Relaxed structures from a DFT study of an ordered monolayer of the thiol C12H23F3S (R-SH → RS* + ½ H2, R = 12,12,12-trifluorododecyl) on bare RuAl(110)

They can include metastable forms, forms that only their symmetry keeps from distorting, and reference structures, such as a clean host or a free molecule. Many lattices were held, and may come from another functional. Learned potentials proposed many of the starting structures, and made any amorphous part.

A slab (8 Al, 12 C, 3 F, 22 H, 8 Ru and 1 S atoms), relaxed in rev-vdW-DF2 with the first 8 atoms held:
54
Lattice="-2.9768 4.2098 0 -2.9768 -4.2098 0 0 0 42" pbc="T T F"
Ru -2.977 -2.105 1
Al -4.465 0 1
Al -1.488 0 1
Ru -2.977 2.105 1
Al -1.488 -2.105 3.105
Ru -2.977 0 3.105
Ru 0 0 3.105
Al -1.488 2.105 3.105
Ru -2.981 -2.111 5.205
Al -1.49 -0.005 5.169
Ru -2.973 2.102 5.206
Al -4.463 -0.002 5.269
Al -1.488 -2.081 7.263
Al -1.487 2.098 7.286
Ru -2.94 0.022 7.437
Ru -0.032 0.023 7.43
S -4.467 -0.076 9.202
H -4.32 2.289 9.856
H -3.687 -2.603 10.343
C -4.532 1.343 10.394
C -2.904 -2.82 11.093
H -3.702 1.157 11.101
H -3.147 -3.814 11.514
H -2.628 -0.79 11.792
H -2.066 2.89 12.066
C -2.938 -1.77 12.205
C -4.322 -1.643 12.841
H -2.192 -2.025 12.984
H -1.69 1.568 13.175
H -3.981 0.312 13.708
H -0.489 -0.115 13.867
C -4.36 -0.68 14.026
C -2.777 3.687 14.632
H -3.658 -1.034 14.807
H -3.179 2.688 14.893
H -2.384 -2.848 15.626
H -1.891 1.012 15.718
C -2.805 -3.843 15.874
C -1.227 0.538 16.466
H -5.109 -0.061 16.643
H -1.664 -0.461 16.668
H -3.777 -1.857 17.573
H -3.272 2.098 17.695
C -1.235 1.351 17.759
C -2.63 1.5 18.367
H -3.543 -3.342 18.496
H -3.099 0.504 18.451
F -1.843 -1.231 19.632
H -5.118 -1.046 19.696
C -2.573 2.152 19.75
H -1.938 1.563 20.433
C -3.918 2.281 20.411
F -4.505 1.064 20.658
F -3.852 2.936 21.602

A slab (8 Al, 12 C, 3 F, 22 H, 8 Ru and 1 S atoms), relaxed in rev-vdW-DF2 with the first 8 atoms held:
54
Lattice="-2.9768 4.2098 0 -2.9768 -4.2098 0 0 0 42" pbc="T T F"
Ru -2.977 -2.105 1
Al -4.465 0 1
Al -1.488 0 1
Ru -2.977 2.105 1
Al -1.488 -2.105 3.105
Ru -2.977 0 3.105
Ru 0 0 3.105
Al -1.488 2.105 3.105
Ru -2.973 -2.109 5.206
Al -4.466 -0.006 5.169
Ru -2.982 2.1 5.205
Al -1.488 -0.002 5.27
Al -4.466 -2.085 7.258
Al -4.467 2.094 7.29
Ru -5.918 0.015 7.436
Ru -3.013 0.023 7.435
S -1.492 -0.083 9.199
H -4.178 -1.946 9.803
C -1.43 1.348 10.383
H -3.518 1.821 10.473
H -3.532 -3.083 11.02
H -3.35 -0.54 11.25
C -2.72 1.518 11.175
H -2.57 2.372 11.866
C -3.177 0.287 11.961
H -4.161 0.506 12.419
H -1.218 -0.387 12.614
H -2.853 -2.243 12.998
C -2.214 -0.183 13.052
C -2.71 -1.446 13.754
H -2.063 0.625 13.794
H -3.714 -1.261 14.185
H -3.744 2.086 14.423
H -5.37 0.183 14.715
C -1.777 -1.959 14.849
C -5.249 0.959 15.496
H -1.651 -1.181 15.626
H -3.287 -3.087 15.91
H -3.319 0.267 16.186
H -1.984 2.579 16.466
C -4.332 0.436 16.6
C -4.844 -0.851 17.244
H -4.217 1.21 17.382
H -2.882 3.532 17.649
H -2.939 -1.595 17.959
H -1.6 0.755 18.298
C -3.941 -1.369 18.363
C -1.547 1.589 19.018
H -3.809 -0.588 19.128
H -2.571 1.777 19.385
F -2.382 -3.21 19.914
C -3.726 -3.099 20.205
F -1.157 -0.13 20.619
F -3.822 -2.26 21.27

A slab (8 Al, 12 C, 3 F, 22 H, 8 Ru and 1 S atoms), relaxed in rev-vdW-DF2 with the first 8 atoms held:
54
Lattice="-2.9768 4.2098 0 -2.9768 -4.2098 0 0 0 42" pbc="T T F"
Ru -2.977 -2.105 1
Al -4.465 0 1
Al -1.488 0 1
Ru -2.977 2.105 1
Al -1.488 -2.105 3.105
Ru -2.977 0 3.105
Ru 0 0 3.105
Al -1.488 2.105 3.105
Ru -2.973 -2.101 5.206
Al -1.491 0.006 5.167
Ru -2.98 2.111 5.208
Al -4.462 0.003 5.269
Al -4.459 2.112 7.291
Al -1.489 2.085 7.269
Ru -2.936 -0.032 7.439
Ru -0.036 -0.009 7.423
S -4.465 0.099 9.194
H -1.911 1.981 9.908
C -4.763 -1.264 10.434
H -0.884 -0.733 10.494
H -3.857 -1.314 11.063
C -3.027 3.359 11.214
H -5.828 0.157 11.64
H -3.832 1.467 11.904
C -3.473 2.419 12.338
H -2.37 -0.731 12.423
H -2.626 2.164 13.004
C -1.611 -1.109 13.135
H -1.195 -0.204 13.618
H -2.752 -2.852 13.727
H -4.116 -0.761 14.122
C -2.314 -1.95 14.196
C -3.414 -1.144 14.89
H -4.562 1.892 14.943
H -2.963 -0.243 15.349
H -1.665 1.397 15.517
H -3.039 3.481 15.799
C -4.2 -1.899 15.958
C -2.326 3.165 16.585
H -3.509 -2.248 16.751
H -4.853 -0.112 16.976
H -3.572 1.558 17.339
H -1.929 -0.578 17.685
C -3.071 2.468 17.72
C -1.123 -0.834 18.397
H -2.342 2.125 18.474
H -0.636 0.118 18.674
H -2.22 -2.425 19.423
F -3.813 -0.329 19.524
C -1.718 -1.471 19.655
C -2.731 -0.601 20.342
H -3.906 2.517 20.391
F -2.216 0.617 20.71
F -3.238 -1.174 21.468

A slab (20 Al, 24 C, 6 F, 44 H, 20 Ru and 2 S atoms), relaxed in rev-vdW-DF2 with the first 20 atoms held:
116
Lattice="2.9768 8.4196 0 -5.9535 4.2098 0 0 0 42" pbc="T T F"
Ru -2.977 2.105 1
Ru 0 2.105 1
Al -4.465 4.21 1
Al -1.488 4.21 1
Al 1.488 4.21 1
Ru -2.977 6.315 1
Ru 0 6.315 1
Al -1.488 8.42 1
Al 1.488 8.42 1
Ru -2.977 10.524 1
Ru 0 0 3.105
Al -1.488 2.105 3.105
Ru -2.977 4.21 3.105
Ru 0 4.21 3.105
Al -4.465 6.315 3.105
Al -1.488 6.315 3.105
Al 1.488 6.315 3.105
Ru -2.977 8.42 3.105
Ru 0 8.42 3.105
Al -1.488 10.524 3.105
Ru -0.007 2.104 5.188
Al -4.462 4.208 5.185
Al -1.485 4.218 5.204
Ru -2.969 6.33 5.202
Ru -0.009 6.322 5.217
Al -1.49 8.426 5.169
Ru -2.968 10.527 5.211
Ru 0 10.518 5.213
Al 1.488 4.214 5.26
Al 1.482 8.421 5.262
Al -4.468 6.27 7.216
Al 1.491 6.297 7.229
Al -1.488 2.161 7.272
Ru -3.001 4.201 7.29
Al -1.48 6.255 7.356
Ru -2.91 8.393 7.444
Ru 2.948 8.405 7.428
Al -1.503 10.541 7.36
Ru 0.034 4.176 7.454
Ru -0.056 8.399 7.45
S -4.401 8.157 9.234
S 1.45 8.697 9.202
H -4.397 5.708 9.529
H 1.308 6.422 10.062
H -2.064 6.707 10.069
C -4.209 6.575 10.202
H -2.267 11.571 10.344
C 1.547 7.397 10.518
H -2.646 4.32 10.603
C -2.831 6.467 10.834
H -5.024 6.588 10.946
H -0.397 5.143 11.237
H 0.749 7.648 11.24
C -3.024 11.605 11.153
C -2.549 5.076 11.411
H -3.01 9.487 11.516
H -2.721 7.231 11.625
H -5.836 4.137 11.696
H -0.665 10.385 11.808
H -0.983 2.827 12.019
C -1.153 4.986 12.03
C -2.809 10.413 12.085
H -3.313 4.821 12.17
H 1.286 3.83 12.635
C -1.388 10.36 12.647
C -0.873 3.662 12.742
H -1.021 5.816 12.753
H -1.306 8.219 12.886
H -3.541 10.436 12.915
H -1.193 11.271 13.247
H 1.025 9.153 13.275
C 0.511 3.614 13.394
H -5.226 5.665 13.364
H -1.646 3.489 13.516
C -1.13 9.122 13.502
H -2.967 6.497 13.97
H 0.587 4.432 14.137
C -5.135 6.497 14.091
C 0.279 9.052 14.088
H 0.422 6.899 14.175
H -1.872 9.074 14.324
C -3.752 6.45 14.747
H 2.697 7.754 14.771
H 0.444 9.92 14.757
H 0.048 2.099 14.861
C 0.531 7.761 14.862
H -3.704 4.3 15.007
H -3.619 7.354 15.371
H -1.38 5.12 15.497
C 1.9 7.696 15.537
C -3.546 5.21 15.618
H -0.254 7.639 15.631
H 1.933 5.542 15.717
H 2.031 8.58 16.189
C -2.164 5.14 16.275
H -1.719 10.572 16.325
H -4.325 5.19 16.403
C 2.069 6.427 16.368
H -2.198 2.98 16.6
F 0.337 3.673 16.92
H -1.99 6.049 16.878
H 1.261 6.379 17.122
C -2.533 10.541 17.073
C -2.034 3.907 17.174
H -2.547 8.368 17.254
F -0.039 9.106 17.719
H -2.397 11.416 17.733
C -0.689 3.772 17.837
C -2.422 9.257 17.897
H -2.784 3.926 17.981
F -0.609 2.655 18.618
F -0.384 4.842 18.635
C -1.1 9.106 18.601
H -3.209 9.214 18.668
F -1.02 7.934 19.297
F -0.86 10.12 19.487

A slab (20 Al, 24 C, 6 F, 44 H, 20 Ru and 2 S atoms), relaxed in rev-vdW-DF2 with the first 20 atoms held:
116
Lattice="2.9768 8.4196 0 -5.9535 4.2098 0 0 0 42" pbc="T T F"
Ru -2.977 2.105 1
Ru 0 2.105 1
Al -4.465 4.21 1
Al -1.488 4.21 1
Al 1.488 4.21 1
Ru -2.977 6.315 1
Ru 0 6.315 1
Al -1.488 8.42 1
Al 1.488 8.42 1
Ru -2.977 10.524 1
Ru 0 0 3.105
Al -1.488 2.105 3.105
Ru -2.977 4.21 3.105
Ru 0 4.21 3.105
Al -4.465 6.315 3.105
Al -1.488 6.315 3.105
Al 1.488 6.315 3.105
Ru -2.977 8.42 3.105
Ru 0 8.42 3.105
Al -1.488 10.524 3.105
Ru -2.977 2.104 5.214
Ru -0.005 2.106 5.188
Al -4.463 4.21 5.199
Al -1.49 4.22 5.204
Ru -2.973 6.331 5.205
Ru -0.006 6.32 5.208
Al -1.484 8.426 5.17
Ru -2.965 10.527 5.209
Al -4.462 8.422 5.253
Al 1.482 8.423 5.266
Al -4.477 6.251 7.232
Al 1.493 6.292 7.219
Al -1.489 2.151 7.267
Ru -2.992 4.202 7.314
Al -1.466 6.259 7.329
Ru 0.03 4.176 7.429
Ru -2.902 8.376 7.432
Ru 2.939 8.402 7.441
Al -1.504 10.542 7.357
Ru -0.048 8.402 7.461
S -4.408 8.108 9.181
S 1.449 8.651 9.23
H -2.923 5.172 9.657
H 1.255 6.331 9.944
H -5.17 5.965 10.085
H -2.176 6.637 10.317
C -4.349 6.648 10.36
H -2.31 11.518 10.378
C -3.013 5.928 10.477
C 1.496 7.271 10.467
C -3.099 11.409 11.15
H 0.678 7.484 11.176
H -2.977 9.263 11.154
H -1.597 3.571 11.256
H -4.607 7.135 11.314
H -0.706 5.031 11.703
C -2.862 5.235 11.835
H -0.726 10.221 11.793
H -2.984 12.263 11.845
C -2.88 10.086 11.885
C -1.582 4.41 11.98
H -3.736 4.584 12.018
H -1.283 7.861 12.388
C -1.509 10.002 12.547
H -2.888 6.008 12.628
H -3.673 9.929 12.642
H -0.177 2.157 12.92
C -1.232 8.639 13.175
H 0.923 8.834 13.172
H 0.743 3.619 13.309
H -1.42 10.79 13.322
C -1.403 3.875 13.405
C -0.146 3.027 13.606
H -2.291 3.277 13.685
H 0.374 6.423 13.701
H -2.038 8.391 13.896
C 0.117 8.565 13.884
H -1.378 4.728 14.11
C 0.407 7.196 14.494
H 2.571 7.323 14.508
H -4.663 5.039 14.579
H 0.152 9.33 14.683
H -3.767 6.518 14.931
C 0.036 2.538 15.043
C -4.646 5.921 15.249
H -0.402 6.938 15.205
C 1.747 7.131 15.224
H -4.011 9.183 15.181
H -0.843 1.94 15.345
H 0.054 3.408 15.725
C 1.967 5.794 15.926
H 1.789 7.943 15.972
H -1.815 10.059 16.033
H -3.121 3.787 16.286
H -2.284 5.323 16.554
H 1.122 5.609 16.616
C -4.446 5.459 16.695
C -2.678 9.936 16.714
H -2.593 7.759 16.766
C -3.131 4.703 16.906
H -5.296 4.821 17.001
H -4.482 6.337 17.368
H -2.641 10.772 17.436
F -0.175 8.491 17.461
C -2.56 8.61 17.468
F -1.533 2.428 17.927
F -0.513 4.349 18.24
H -3.401 8.492 18.173
C -1.29 8.468 18.263
C -2.909 4.335 18.376
C -1.612 3.608 18.623
H -3.715 3.68 18.748
F -1.249 7.283 18.949
H -2.894 5.238 19.008
F -1.133 9.467 19.186
F -1.434 3.302 19.94

A slab (20 Al, 24 C, 6 F, 44 H, 20 Ru and 2 S atoms), relaxed in rev-vdW-DF2 with the first 20 atoms held:
116
Lattice="-8.9303 8.4196 0 -2.9768 -4.2098 0 0 0 42" pbc="T T F"
Ru -2.977 -2.105 1
Al -4.465 0 1
Al -1.488 0 1
Ru -8.93 2.105 1
Ru -5.954 2.105 1
Ru -2.977 2.105 1
Al -10.419 4.21 1
Al -7.442 4.21 1
Al -4.465 4.21 1
Ru -8.93 6.315 1
Al -4.465 -2.105 3.105
Al -1.488 -2.105 3.105
Ru -5.954 0 3.105
Ru -2.977 0 3.105
Ru 0 0 3.105
Al -7.442 2.105 3.105
Al -4.465 2.105 3.105
Ru -8.93 4.21 3.105
Ru -5.954 4.21 3.105
Al -7.442 6.315 3.105
Ru -2.977 -2.1 5.21
Al -4.458 0.005 5.249
Ru -8.935 2.102 5.211
Ru -5.957 2.1 5.199
Ru -2.975 2.101 5.207
Al -10.413 4.21 5.189
Al -7.445 4.207 5.213
Al -4.469 4.213 5.195
Ru -8.924 6.324 5.206
Al -1.493 -0.007 5.251
Al -4.472 -2.111 7.24
Al -7.433 2.122 7.339
Al -4.428 2.171 7.262
Ru -8.969 4.179 7.302
Ru -5.933 4.225 7.31
Al -10.442 6.255 7.283
Ru -0.031 -0.023 7.405
Ru -5.906 0.051 7.398
Al -7.471 6.281 7.366
Ru -2.971 -0.035 7.678
S -1.27 -0.002 9.36
S -4.683 0.085 9.362
H -6.123 2.958 9.67
H -9.522 6.109 9.784
H -3.759 2.289 9.916
H -7.435 1.015 10.339
C -4.536 1.654 10.377
C -9.911 6.917 10.434
H -3.008 -2.182 10.462
C -5.819 2.432 10.608
H -8.416 3.257 11.058
H -9.092 7.241 11.103
C -2.209 -1.968 11.192
C -6.993 1.621 11.154
H -4.145 1.29 11.341
H -5.564 3.242 11.319
H -6.897 5.559 11.533
H -10.895 5.475 11.66
H -2.833 -0.002 11.823
C -8.057 2.51 11.796
H -4.779 -1.611 11.887
H -6.624 0.898 11.909
C -2.748 -1.014 12.255
C -9.244 1.73 12.362
H -7.584 3.089 12.613
C -4.112 -1.485 12.762
H -10.454 3.471 12.827
H -5.892 5.044 12.897
H -2.031 -0.922 13.092
H -8.994 5.71 13.11
H -4.006 -2.499 13.203
H -4.913 0.446 13.337
C -10.089 2.553 13.332
H -3.797 2.921 13.292
C -4.794 -0.565 13.773
C -8.299 6.002 13.92
C -6.163 -1.099 14.199
H -9.44 2.908 14.158
H -7.941 5.052 14.364
H -7.146 0.781 14.635
H -9.343 7.786 14.561
H -2.059 -2.527 14.691
H -4.153 -0.428 14.666
H -3.057 2.119 14.68
H -5.922 3.181 14.774
C -9.049 6.804 14.983
C -6.935 -0.181 15.145
C -10.289 6.095 15.524
C -5.264 3.406 15.639
H -8.359 7.034 15.816
H -10.008 5.105 15.925
H -6.301 0.067 16.016
H -5.04 2.432 16.114
H -4.06 -2.324 16.204
H -2.303 -0.504 16.214
H -6.276 5.252 16.164
H -7.966 3.384 16.353
C -2.077 -1.513 16.604
C -6.014 4.286 16.639
C -3.377 -2.179 17.058
C -7.278 3.622 17.186
H -3.181 -3.169 17.501
H -1.412 -1.37 17.476
H -5.339 4.531 17.481
F -4.411 -0.103 17.649
H -7.01 2.66 17.659
H -8.306 5.465 17.744
F -10.147 3.527 17.855
C -4.126 -1.376 18.09
C -7.99 4.515 18.204
F -5.326 -1.953 18.407
C -9.214 3.892 18.813
H -7.319 4.773 19.039
F -3.426 -1.236 19.253
F -8.935 2.752 19.516
F -9.86 4.741 19.662
